Simulation summary

## wurtzite zinc(II) oxide, silver–magnesium defect pair (Ag(Zn)–Mg(Zn)), charge +1, spin 1, about C1 symmetry, nucleus: Zn with 4 O at 1.95 to 2.02 Å, 3.41 Å from the atom with the most spin
r2SCAN on HSE06 geometries results
eQV_zz/h (⁶⁷Zn): 10.3 MHz
local spin population from Voronoi analysis: 0.008 electrons

## an extra F atom in amorphous W36Si14N50, in one cell, at the highest saddle of the easiest endless path, with nearby atoms Si 1.76, W 2.05, N 2.25 Å away, without zero-point energy
PBEsol on rescaled r2SCAN geometries results
remark: not checked against measurements; the glass itself settled at a site, which makes this unsure; a most stable site has a host atom moved to another place, and a lower one may have been missed; for H in metallic glasses such barriers are mostly above the measured ones; a learned potential made the glass
diffusion activation energy: 3.92 eV

## clean (0001) surface of β-Si₃N₄, C atom (in C11H22HfN3; bonded to 2 C and Hf, and to Si of the surface) of reacted HfCp(NMe2)3 (split into C11H22HfN3 (on N and Si) and H (on N)), surface concentration Γ = 0.67 nm⁻²
r2SCAN ΔSCF on r2SCAN+rVV10 geometries results
remark: not checked against measurements; the surface is metastable, as it has a lower form; other products may be lower
C 1s CLS (zero at C attached to H, 2 C and Hf in gas-phase Hf(C5H5)(NMe2)3): -0.27 eV
initial-state part of the C 1s shift (relative to C bonded to H, 2 C and Hf in gaseous HfCp(NMe2)3): 1.03 eV
screening (final-state) part of the C 1s binding-energy shift vs. C bonded to H, 2 C and Hf in gas-phase cyclopentadienyltris(dimethylamido)hafnium: -1.30 eV

## monoclinic hafnium dioxide (#14), nitrogen–lithium defect pair (N(O)–Liᵢ), charge +1, spin 1/2, on the O site with 3 Hf at a mean 2.08 Å, about C1 symmetry, nucleus: O with 3 Hf at 2.03 to 2.16 Å, 2.86 Å from the atom with the most spin
HSE06 results
remark: this charge is never the stable one
¹⁷O isotropic hyperfine coupling constant: -7.99 MHz
uniaxial hyperfine constant b of the oxygen-17 nucleus (A∥ = a + 2b): -3.88 MHz
¹⁷O quadrupole coupling constant: 0.88 MHz
quadrupolar asymmetry parameter η_Q: 0.82
local spin population from Voronoi analysis: 0.022 electrons
net s-electron spin within the atom's projector augmented-wave sphere: 0.001 electrons